Calculated properties

- In2CTe [R3m], (0001) biaxial strain ε∥ = -1%, ordered-cell indexing: PBE+D3(BJ) calculated HOMO-LUMO energy gap ΔEHL 0.000 eV
- Al2NP [R3m]: HSE06 hybrid DFT calculated HOMO-LUMO energy gap ΔEHL 0.145 eV
- Sn4Pt4SbS15 [P3m1]: DFT (PBE) calculated HOMO-LUMO energy gap ΔEHL 0.000 eV
- novgorodovaite (CaCH2O3Cl), Te at the Cl position, site fraction 1/4: HSE06@PBE calculated HOMO-LUMO energy gap ΔEHL 1.199 eV, total spin magnetic moment of the cell 1 μB, maximum site-projected spin moment 0.351 μB
- Sn3S5Se [P3m1], Sb at the S position (site 3 of 5), doped with 20% antimony: r2SCAN+rVV10 calculated HOMO-LUMO energy gap ΔEHL 0.000 eV
- Al4In4Sb5As3 [P3m1], Hg at the In position (site 1 of 4), doped with 25% mercury: DFT (PBEsol) calculated HOMO-LUMO energy gap ΔEHL 0.000 eV
- MgSiO3 [R3c], neutral Si vacancy, 40-atom cell: PBE0 (remark: doubtful: the step to a band edge, which was taken from another method's bands, may not hold here) calculated HOMO-LUMO energy gap ΔEHL 0.000 eV
- CuAu-ordered GaSb0.5As0.5: vdW-DF calculated HOMO-LUMO energy gap ΔEHL 0.000 eV
- chalcopyrite AgInS2 [I-42d], Zn substituting for Ag, 25% Zn: DFT (PBEsol) calculated HOMO-LUMO energy gap ΔEHL 0.000 eV
- LiAsSe2 [C2/m], neutral Se-on-As antisite, 32-atom cell: r2SCAN meta-GGA calculated HOMO-LUMO energy gap ΔEHL 0.000 eV
- ordered SnS0.5Te0.5 [R-3m]: HSE06 hybrid DFT calculated HOMO-LUMO energy gap ΔEHL 0.000 eV
- AgCrZrSe4 [P2/m], Mg substituting for Cr, 1 in 4: DFT (PBE) (remark: doubtful: the moment doesn't fit the electron count, so bands are partly filled on this k-mesh) calculated HOMO-LUMO energy gap ΔEHL 0.000 eV, calculated largest spacing between adjacent energy levels near the Fermi level 0.226 eV
- ordered Sb2Se1.5Te1.5 [C2/m], Cl at the Se position (3-fold site), doped with 16.7% chlorine: SCAN calculated HOMO-LUMO energy gap ΔEHL 0.000 eV
- K3AuGe4 [Pmmn], neutral missing Ge atom (site 2 of 2), 32 atoms/cell: HSE06@PBE calculated HOMO-LUMO energy gap ΔEHL 0.707 eV
- marcasite-type RuSb2, neutral interstitial N, 24 atoms/cell: DFT (PBE) calculated HOMO-LUMO energy gap ΔEHL 0.000 eV
- Ga3As2Sb [P3m1], Sn at the Ga position (site 1 of 6), doped with 16.7% tin: PBEsol+D3(BJ) calculated HOMO-LUMO energy gap ΔEHL 0.000 eV
- ordered GaSb0.25As0.75 [P3m1], Pb at the Ga position (site 3 of 4), site fraction 1/16: LAK calculated HOMO-LUMO energy gap ΔEHL 0.000 eV
- InGa5N6 [P3m1], O substituting for N (site 1 of 6), 1 in 18: WC calculated HOMO-LUMO energy gap ΔEHL 0.000 eV
- NbP [Imm2], at a (100) biaxial strain of -3%: DFT (PBE) calculated HOMO-LUMO energy gap ΔEHL 0.000 eV
- Al3PAsSb [P3m1], Si at the Al position (next to 3 As and 1 Sb), doped with 16.7% silicon: r2SCAN meta-GGA calculated HOMO-LUMO energy gap ΔEHL 0.000 eV
- In2Ga2As3Sb [R3m], Mg at the In position (next to 4 As), site fraction 1/8: DFT-LDA calculated HOMO-LUMO energy gap ΔEHL 0.000 eV
- Mg2SnGeN4 [Pc], C substituting for N (site 4 of 4), 12.5% C: HSE06@PBE calculated HOMO-LUMO energy gap ΔEHL 1.397 eV, total spin magnetic moment of the cell 1 μB, maximum site-projected spin moment 0.217 μB
- NaNbSe2 [P63/mmc], under +1.2% of biaxial strain in the (0001) plane: HSE06 hybrid DFT calculated HOMO-LUMO energy gap ΔEHL 0.962 eV
- wurtzite InP [P63mc], Ge at the P position, doped with 25% germanium: HSE06 hybrid DFT calculated HOMO-LUMO energy gap ΔEHL 0.000 eV